{"compound": "Zr2VZn", "space_group": "P4/mmm", "method": "GGA-PBEsol", "cell volume per atom [Å³/atom]": 18}
{"compound": "CaGaAlSe4", "space_group": "Cmcm", "method": "GGA-PBEsol", "cell volume per atom [Å³/atom]": 26}
{"compound": "AgBiO3", "space_group": "C2/m", "method": "GGA-PBEsol", "calculated band gap [eV]": 0.0, "measured": "AgBiO3 (R-3): optical gap 0.8 eV (diffuse reflectance)"}
{"compound": "CSi9", "space_group": "Imm2", "method": "LDA", "enthalpy of formation [eV atom⁻¹]": 0.1}
{"compound": "BaAg2Cl8", "space_group": "I422", "method": "SevenNet-l3i5 (machine-learned potential)", "cell volume per atom [Å³/atom]": 31}
{"compound": "MgScAuCu", "space_group": "F-43m", "method": "HSE", "enthalpy of formation [eV atom⁻¹]": -0.5}
{"compound": "CrTi2SiC4", "space_group": "P3m1", "method": "HSE", "net spin moment [μ_B/atom]": 0.2}
{"compound": "BaZrN2", "space_group": "R-3m", "method": "GGA-PBEsol", "density of states within about 0.2 eV of the Fermi energy [states/eV per atom]": 0.179, "avg. Fermi velocity v_F [10⁵ m/s]": 2.864, "Voigt–Reuss–Hill shear modulus [GPa]": 93.87, "Young's modulus E in the Hill approximation [GPa]": 233.1, "Voigt-Reuss-Hill Poisson ratio ν_VRH": 0.242, "longitudinal sound velocity v_l (polycrystalline) [km s⁻¹]": 6.348}
{"compound": "AlB2N2P", "space_group": "I-4m2", "method": "PET-OMAD-S (machine-learned potential)", "remark": "without LO-TO splitting", "ω_max(Γ) [cm^-1]": 898}
{"compound": "Ta5Mn", "space_group": "P4/mmm", "method": "MS-PBEl", "calculated band gap [eV]": 0.0}
{"compound": "TiO2", "space_group": "C2/m", "method": "HSEsol", "calculated smallest valence-to-conduction band gap at the same k-point [eV]": 4.220, "measured": "TiO2 (anatase, I41/amd): smallest direct gap 3.5 eV"}
{"compound": "Ta2MnFeRu4", "space_group": "I4/mmm", "method": "GGA-PBEsol", "enthalpy of formation [eV atom⁻¹]": -0.2}
{"compound": "MgTaPt2", "space_group": "P4/mmm", "method": "PET-OMat-S (machine-learned potential)", "cell volume per atom [Å³/atom]": 16}
{"compound": "ZrSn2S3Se3", "space_group": "P3m1", "method": "r²SCAN+D3(BJ)", "calculated smallest valence-to-conduction band gap at the same k-point [eV]": 1.191}
{"compound": "HfPtPd2", "space_group": "P4/mmm", "method": "r²SCAN", "enthalpy of formation [eV atom⁻¹]": -1.0}
{"compound": "ZnGa2Se2S2", "space_group": "C2", "method": "HSE", "mass per unit volume [g/cc]": 4.462, "mean distance to the closest neighbouring atom [Å]": 2.343, "a-axis lattice constant [Å]": 12.28, "length of lattice vector b [Å]": 5.317, "cell length c [Å]": 5.358, "lattice angle β of the conventional cell [degrees]": 114.7}
{"compound": "CsSnBr3", "space_group": "I4/mcm", "method": "SevenNet-0+D3(BJ) (machine-learned potential)", "enthalpy of formation [eV atom⁻¹]": -1.5}
{"compound": "Nb2CuSi2", "space_group": "Immm", "method": "HISS", "calculated band gap [eV]": 0.0}
{"compound": "BaSrB2Se5", "space_group": "P1", "method": "RS-DDH", "calculated band gap [eV]": 3.5}
{"compound": "Li2BeSiTe4", "space_group": "I-4", "method": "GGA-PBEsol", "compression modulus [GPa]": 33}
{"compound": "CdI2-type HfS2", "method": "r²SCAN+D3(BJ)", "directionally averaged lattice thermal conductivity κ_L at 300 K [W/m-K]": 13.84, "lattice thermal conductivity perpendicular to the c axis at 300 K [W/m-K]": 19.10, "κ_L along the c axis at 300 K [W/m-K]": 3.311, "lattice thermal conductivity (κ_xx + κ_yy + κ_zz)/3 at 300 K with one isotope per element [W/m-K]": 13.94}
{"compound": "V2MoRu", "space_group": "Fm-3m", "method": "optB86b-vdW", "enthalpy of formation [eV atom⁻¹]": -0.3}
{"compound": "In2Al5Sb7", "space_group": "R3m", "method": "HSE", "calculated smallest valence-to-conduction band gap at the same k-point [eV]": 1.426}
{"compound": "BaMn2Bi2", "space_group": "I4/mmm", "system": "under an applied pressure of 1.5 GPa", "method": "PBEsol+DMFT", "calculated band gap [eV]": 0.0}